Calculated properties

Formula; System; Theory; Remark; Net s spin on the atom (in its PAW sphere) [electrons]; Net p spin on the atom (in its PAW sphere) [electrons]
amorphous InGaZnO4 generated with a cooling rate of 270 K/ps; "O atom (neighbours In at 2.10 Å (which has 4 O), In at 2.15 Å (5 O), In at 2.18 Å (5 O), Zn at 2.38 Å (5 O); 2.52 Å from the defect) at interstitial H (charge 0; as H on metal; nearest metals Zn at 1.8 Å, In at 2.1 Å, In at 2.7 Å, Ga at 3.2 Å and In at 3.5 Å)"; r2SCAN; "a learned potential made the glass; the structure isn't a minimum in HSE06; this form is never the stable one in HSE06"; 0.003; 0.117